Simulation summary

Q: What does r2SCAN+rVV10 give for h-BN (monolayer, freestanding) with O_B and an adjacent H adatom?
A: The thermodynamically stable charge state with the Fermi level at mid-gap is 0.00 e.

Task: estimate the LDA result for polar orthorhombic (Pca21) HfO2 with Ce on 6.25% of the cation sites ((001) film at 0% biaxial strain, one quasi-random Hf30Ce2O64 cell, single domain, axis 1 the long one and 3 along the polarization as counted from fluorite) (remark: not checked against measurements).
Answer: elastic stiffness constant C$_{44}$ 93 GPa, elastic stiffness constant C$_{55}$ 95 GPa and elastic stiffness constant C$_{66}$ 135 GPa

Q: What does DD-r2SCAN give for an antimony substitutional on gallium in monoclinic IGZO (P2/m, No. 10) (cation-ordered structure, total magnetic moment 1 μB for q = +1 and 0 μB for q = 0) (remark: one charge is never the lowest (negative U); such values missed their lab check)?
A: The vertical photoionization energy for electron emission from charge state 0 is 2.16 eV and the vertical optical emission energy, defect to valence band, charge 0 before capture is 1.93 eV.

Q: What does r2SCAN+rVV10 give for an antiparallel bilayer of ZrSe2 with its upper layer shifted 1/6 of the cell's long diagonal from AbC CbA stacking (at +4% biaxial strain, sites lettered from the bottom, anions in capitals, AbC AcB is at 1/3) (remark: not checked against measurements)?
A: The total energy relative to the AbC AcB stacking is 43.46 meV per unit cell, the interlayer separation measured between the facing planes of atoms is 3.475 Å and the electrostatic potential step Δφ across the slab (vacuum above minus below) is 8.5 mV.

Q: What does r²SCAN give for the C54 TiSi$_2$ (131) twin boundary with Cl substituting for Si (1.37 solute atoms per nm², with a the shortest axis and c the longest)?
A: The nearest-neighbour Cl–Ti spacing (minimum) is 2.44 Å, the nearest-neighbour Cl–Si spacing (minimum) is 2.75 Å, the q$_{Bader}$(Cl solute) is -0.78 e and the normal expansion relative to the clean grain boundary is 0.10 Å.

Task: estimate the r2SCAN+rVV10 result for the reaction Si-O + NH3 → Si-NH2 + H-O of one molecule with one Si-O bond in Si$_2$N$_2$O (amorphous) (scission of one 1.63 Å bond chosen for its low-lying transition state, with 3 O and 1 N around the attacked silicon and 2 Si subtending 122° at the leaving oxygen) (remark: barely checked against measurements; a learned potential made the glass; probably about 0.2 eV too low, to judge by coupled cluster on molecules; the attacked bond doesn't fully break).
Answer: relative TS energy ΔE$_{TS}$ (w.r.t. the gas-phase reactant and guest-free glass) 0.42 eV and barrier height from the molecule's lowest-energy configuration adjacent to the bond 1.46 eV

Q: What does dielectric-dependent r2SCAN hybrid on r2SCAN geometries give for interstitial nickel at the basal 30° Shockley partial with an silicon core in hexagonal silicon carbide (P6$_3$mc, No. 186) (4H polytype, Burgers vector 1/3⟨1-100⟩, line along ⟨11-20⟩, glide plane (0001), core structure: glide set, with its core atoms paired along the line, one defect per 12.3 Å of line) (remark: the same calculation in r2SCAN missed its lab check in Si)?
A: The binding energy to the dislocation (positive = attractive) for a mid-gap Fermi level, charge state +1 at the core and 0 in the bulk is 1.22 eV.

Q: What does transition-state theory on r2SCAN+rVV10 give for the reaction Ru(EtCp)2 → Ru(EtCp)* + EtCp* (Ru(EtCp)2 = bis(ethylcyclopentadienyl)ruthenium) at a full inhibitor layer of bis(dimethylamino)dimethylsilane (bound by SiMe2(NMe2)2 → SiC6H17N2* + ½ H2; 0.7 per nm²) on clean Co(0001) (1.47 nm² slab cell, gas phase at 10 Pa) (remark: not checked against measurements; from a constrained structure, not a true saddle; the inhibitors move aside, over an unknown barrier; with estimated vibrations)?
A: The common logarithm of the net per-site reaction rate in s⁻¹ at 150 °C, competition from other reactions ignored is 4.2, the common logarithm of the net per-site reaction rate in s⁻¹ at 250 °C, competition from other reactions ignored is 4.0 and the common logarithm of the net per-site reaction rate in s⁻¹ at 350 °C, competition from other reactions ignored is 3.5.

Q: What does DD-r2SCAN give for an arsenic substitutional on nitrogen in beta-silicon nitride (on N bonded to 3 Si at 1.74 Å on average, magnetization 1 μB per cell at charge -3 and 0 μB per cell at charge -4) (remark: it has rearranged away from the named sites; one charge is never the lowest (negative U); an unsure charge correction)?
A: The mass-weighted displacement ΔQ between charge states -3 and -4 is 3.92 amu^½ Å and the largest single-atom relaxation between charge states -3 and -4 is 0.36 Å.

Q: What does RPBE//rev-vdW-DF2 give for O$_2$_ads → 2 O_ads on MoSi$_2$(112) (tetragonal, Si-terminated, O precoverage 12.1 nm⁻²) (surface cell area 1.24 nm²) (remark: the surface itself rearranges; it may split as it lands; the layer has a lower arrangement that the search missed; the layer rearranges into a higher form than its reference, and a lower one may exist; may include a further rebuilding of the surface; the path may rise further; only an estimate, as no saddle converged)?
A: The activation energy (E$_a$) relative to the adsorbed reactant state is 0.80 eV.

Q: What does ωB97M-V//ωB97X-D3(BJ) give for gaseous InMe2(OiPr) (name: isopropoxodimethylindium)?
A: The O 2p AO contribution to the ionized MO (vertical ionization) is 73 %, the C 2p AO contribution to the ionized MO (vertical ionization) is 12 %, the H 1s AO contribution to the ionized MO (vertical ionization) is 8 % and the RMS radius of the orbital vacated by vertical ionization is 1.4 Å.

Task: estimate the transition-state theory on RPBE with r2SCAN+rVV10's prefactor result for a single Cu adatom on Cu(111) with Ag in a quarter of its top layer (remark: not checked against measurements; the added element's arrangement is assumed).
Answer: per-path rate constant for hopping in the lowest-barrier direction at 25 °C 720000 s⁻¹, per-path rate constant for hopping in the lowest-barrier direction at 100 °C 1.6e+07 s⁻¹, per-path rate constant for hopping in the lowest-barrier direction at 250 °C 5.4e+08 s⁻¹ and per-path rate constant for hopping in the lowest-barrier direction at 400 °C 3.8e+09 s⁻¹